Computed values

A neutral Zn vacancy in CaAuZn2Ge (I4mm) (25-atom cell) was studied in MGGAC, where its density of states N(E) averaged over approximately E_F ± 0.4 eV equals 0.343 states/eV per atom.
Within DFT (r2SCAN), triclinic W2Si10C11N (P1) is found to have a density of states N(E) averaged over approximately E_F ± 0.4 eV of 0.395 states/eV per atom.
tetragonal Ru4VNb3 (P4/mmm) was studied in DFT (r2SCAN), where its density of states N(E) averaged over approximately E_F ± 0.4 eV equals 0.859 states/eV per atom.
Within DFT-PBEsol, a substitutional Zn impurity at the Ni site (ZnNi) in orthorhombic NiZr2LaN4 (Cmcm) (1 in 4) is found to have a density of states N(E) averaged over approximately E_F ± 0.4 eV of 0.333 states/eV per atom.
hexagonal AlTa4C3 (P63/mmc) was studied in WC, where its density of states N(E) averaged over approximately E_F ± 0.4 eV equals 0.309 states/eV per atom.
Within HISS+SOC, Sc substituting for Nb in Nb2Mo2C3 (C2/m) (1 in 8) is found to have a density of states N(E) averaged over approximately E_F ± 0.4 eV of 0.289 states/eV per atom.
A neutral O interstitial defect (O_i) in monoclinic AlAg (P21/m) (32-atom cell) was studied in hybrid DFT (HSE06), where its density of states N(E) averaged over approximately E_F ± 0.4 eV equals 0.192 states/eV per atom.
cubic Cr23C6 (Fm-3m) was studied in optB88-vdW, where its density of states N(E) averaged over approximately E_F ± 0.4 eV equals 0.841 states/eV per atom.
A substitutional Bi impurity at the Sc site (BiSc) (11-fold site) in monoclinic ordered Sc2Te0.5Se0.5 (P21/m) (1 in 16) was studied in DFT (LDA), where its density of states N(E) averaged over approximately E_F ± 0.4 eV equals 0.967 states/eV per atom.
Within optB88-vdW, a substitutional W impurity at the Zr site (WZr) (8-fold site) in hexagonal MnZr5Sb3 (P63/mcm) (1 in 20) is found to have a density of states N(E) averaged over approximately E_F ± 0.4 eV of 0.784 states/eV per atom, a spin polarisation in the vicinity of the Fermi level of -9.91 %, a net μ_spin per cell of 8.379 μB and a highest spin moment of any atom of 2.382 μB.
Within EV93, a substitutional Y impurity at the Pt site (YPt) in fluorite-type Sn2Pt (Fm-3m) (1 in 8) is found to have a density of states N(E) averaged over approximately E_F ± 0.4 eV of 0.389 states/eV per atom.
Within DFT (r2SCAN), Au substituting for Ag in Ni3AgCu2Sn2 (P-4m2) (1 in 4) is found to have a density of states N(E) averaged over approximately E_F ± 0.4 eV of 0.497 states/eV per atom.